Calculated properties

Formula & Symmetry & Case & Theory & Remark & Result \\
\hline
single Ir_Si defect 2.7 Å beneath the Si-terminated IrSi(011) surface & - & indices refer to a cell with b < a < c & rev-vdW-DF2 & this method missed its lab check on pure metals; a whole plane shifted sideways, so it may depend on the slab's size & substitution energy (Ir taken from solid Ir, Si returned to solid Si) 3.53 eV \\
β-Si3N4(10-10) with 4.5 NH2 and 4.5 NH per nm² & - & band of the Si-C stretch of CH3 bonded to Si (mixed with the rock of CH3 bonded to Si; 3 modes per cell) at the reacting site after the step N-H* + SiMe3(NMe2) → N-SiMe3* + HNMe2, 1.3 nm² cell & HSE06-D3(BJ) & the product may have lower forms & mean length of the stretching bonds 1.875 Å \\
amorphous gallium-zinc oxide (2:1 Ga:Zn) & - & Ga atom (bonded to 4 O at 1.81 to 1.87 Å) (the 2nd highest in coupling of 4 such), defect-free quenched configuration #6 & LAK on r²SCAN geometries & such values missed their lab check; a learned potential made the glass & quadrupole coupling C_Q of ⁷¹Ga -13.4 MHz \\
monoclinic ZrO2 & P21/c & Ca on Zr's site next to Si on Zr's site, charge -1, spin 1/2, about C1 symmetry, nucleus: O with 1 Si at 1.69 Å, 1 Zr at 2.16 Å and 1 Ca at 2.61 Å, 2.13 Å from the atom with the most spin & r²SCAN on HSE06 geometries & this charge is never the stable one & quadrupole coupling eQVzz/h of ¹⁷O 5.68 MHz; net spin on the atom (in its Voronoi cell) 0.320 electrons \\
amorphous multicomponent oxide with In, Ga and Zn cations in a mole ratio of 3:2:1 & - & O atom (bonded to 1 Ga and 2 Zn; 2.64 Å from the defect) at an O vacancy holding one H (charge -1; as H on metal; the missing O was bonded to 2 In, 1 Ga and 1 Zn; nearest metals Ga at 1.6 Å, In at 2.1 Å, In at 2.2 Å, Zn at 2.9 Å and Zn at 3.0 Å) & r2SCAN meta-GGA & not checked against measurements; a learned potential made the glass; it may ionize in a larger cell; metals trap two of the electrons, and in HSE06 such forms are almost never as stable as charge +1; without the cell's charged background, about 0.2 eV higher per unit of positive charge; with the core hole its sign may differ & initial-state O 1s binding-energy shift (relative to its element's mean in the defect-free film) -0.68 eV; initial-state O 1s binding-energy shift (relative to the same atom without the defect) -0.26 eV \\
vacant O site with SH introduced, near the interface of amorphous SiO$_2$ on amorphous InGaZnO$_4$ & - & at a depth of 0.8 Å in amorphous InGaZnO$_4$ from interface 1 & HSE06 hybrid DFT & one site in one model; the passivant doesn't stay bonded at the defect & net spin moment (charge state +4) 1 μB; largest Hirshfeld spin of one atom, on S (charge state +4) 0.70 μB \\
gaseous borazine & - & - & binary-encounter-Bethe (BEB) theory on G0W0 levels//ωB97X-D3(BJ) & not checked against measurements & electron-impact ionization rate coefficient (Maxwellian electrons, kT = 2 eV) 2.4e-16 m³/s; electron-impact ionization rate coefficient (Maxwellian electrons, kT = 3 eV) 2.2e-15 m³/s; electron-impact ionization rate coefficient (Maxwellian electrons, kT = 5 eV) 1.6e-14 m³/s; electron-impact ionization rate coefficient (Maxwellian electrons, kT = 10 eV) 8.8e-14 m³/s \\
uncovered (0001) face of ruthenium & - & band of the bend of CH bonded to two C and Ru (mixed with the C-C stretch of CH3 bonded to C; the 2nd highest in wavenumber of 4 such; 2 modes per cell) at the reacting site after the step Cu(acac)2 → Cu(acac)* + acac*, computational cell 1.0 nm² in area & r²SCAN+rVV10 & the product may have lower forms & share of the named motion in the band 35 % \\